First-principles data

r2SCAN+D4 gives La(OH)3·H2O [P21] a net magnetic moment μ of 0.00 μB/atom. r2SCAN predicts that BaY₄Sb₁₂ [Im3̄] has a net magnetic moment μ of 0.00 μB/atom. r2SCAN gives LaCo₁₂B₆ [R3̄m] a net magnetic moment μ of 0.50 μB/atom. Experiment gives it a saturation moment per atom of 0.285 μB (5 K, at 5 T). r2SCAN+U gives Co2Sc3F15 [P2/m] a net magnetic moment μ of 0.00 μB/atom. PBE gives NiPtO₃ [R3̄] a net magnetic moment μ of 0.00 μB/atom. r2SCAN+U+rVV10 predicts that Rb₂CuMnBr₆ [P4/mnc] has a net magnetic moment μ of 0.40 μB/atom. r2SCAN predicts that VIrSi [Pnma] has a net magnetic moment μ of 0.00 μB/atom. r2SCAN gives RbCrH₂S [Cmcm] a net magnetic moment μ of 0.00 μB/atom. r2SCAN gives La₂Ni₄Ge₃P [P4mm] a net magnetic moment μ of 0.00 μB/atom. r2SCAN+U+rVV10 predicts that chromium vanadate [Cc] has a net magnetic moment μ of 0.50 μB/atom. HSEsol predicts that AcCuMgS₃ [Cmcm] has a net magnetic moment μ of 0.00 μB/atom. r2SCAN+U predicts that AgMnO₂ [C2/m] has a net magnetic moment μ of 0.00 μB/atom. LDA predicts that LaPtSn [P6₃/mmc] has a net magnetic moment μ of 0.00 μB/atom. r2SCAN+rVV10 gives Mn(NH₃)₂Cl₂ [C2/m] a net magnetic moment μ of 0.00 μB/atom. r2SCAN predicts that lithium zinc silicate [P4̄2m] has a net magnetic moment μ of 0.00 μB/atom. r2SCAN gives TlSb2O6 [P-31m] a net magnetic moment μ of 0.00 μB/atom.